Q: What does r²SCAN give for monoclinic Li<sub>3</sub>Sc<sub>2</sub>NpSe<sub>6</sub> in C2/m?
A: The energy offset ΔE to the next same-spin valence band is 0.03 eV.

Q: What does r²SCAN+rVV10 give for triclinic KInPuCl<sub>5</sub> in P-1?
A: The energy offset ΔE to the next same-spin valence band is 0.03 eV and the depth of the opposite-spin valence-band top below the VBM is 1.20 eV.

Task: estimate the r²SCAN result for SrAlOsO6 in P312.
Answer: energy offset ΔE to the next same-spin valence band 1.67 eV

Q: What does r²SCAN+rVV10 give for rhombohedral KIn<sub>2</sub>PuBr<sub>6</sub> in R3?
A: The energy offset ΔE to the next same-spin valence band is 0.15 eV and the depth of the opposite-spin valence-band top below the VBM is 0.66 eV.

Q: What does r²SCAN+U give for TiGeVO6 in P42nm?
A: The energy offset ΔE to the next same-spin valence band is 0.38 eV.

Task: estimate the r²SCAN+U result for orthorhombic Na<sub>2</sub>FeO<sub>4</sub> in Cmcm.
Answer: energy offset ΔE to the next same-spin valence band 0.35 eV

Task: estimate the r²SCAN result for CoAl2S4 in Fd-3m.
Answer: energy offset ΔE to the next same-spin valence band 0.20 eV

Q: What does r²SCAN+rVV10 give for monoclinic Na<sub>3</sub>Ce<sub>2</sub>ZrSe<sub>6</sub> in C2/m?
A: The energy offset ΔE to the next same-spin valence band is 0.21 eV.

Task: estimate the r²SCAN+U result for orthorhombic Mg<sub>3</sub>NiO<sub>4</sub> in Cmmm.
Answer: energy offset ΔE to the next same-spin valence band 0.00 eV

Task: estimate the r²SCAN+U result for triclinic ZnMo<sub>2</sub>O<sub>4</sub> in P1.
Answer: energy offset ΔE to the next same-spin valence band 0.02 eV

Task: estimate the r²SCAN+rVV10 result for orthorhombic Rb<sub>2</sub>MnCrS<sub>4</sub> in Fddd.
Answer: energy offset ΔE to the next same-spin valence band 0.00 eV

Task: estimate the r²SCAN+U result for trigonal CrTiTaO<sub>6</sub> in P-31c.
Answer: energy offset ΔE to the next same-spin valence band 0.07 eV

Q: What does r²SCAN+U give for tetragonal Ba<sub>2</sub>TaVO<sub>6</sub> in I4/mmm?
A: The energy offset ΔE to the next same-spin valence band is 0.00 eV.

Task: estimate the r²SCAN+U result for monoclinic Na<sub>8</sub>Fe<sub>2</sub>O<sub>7</sub> in P2<sub>1</sub>/c.
Answer: energy offset ΔE to the next same-spin valence band 0.00 eV

Task: estimate the r²SCAN+rVV10 result for monoclinic Ru(HF<sub>2</sub>)F<sub>3</sub> in C2/c.
Answer: energy offset ΔE to the next same-spin valence band 0.00 eV

Task: estimate the r²SCAN+U result for Ba4Co6F19 in C2.
Answer: energy offset ΔE to the next same-spin valence band 0.89 eV and depth of the opposite-spin valence-band top below the VBM 2.23 eV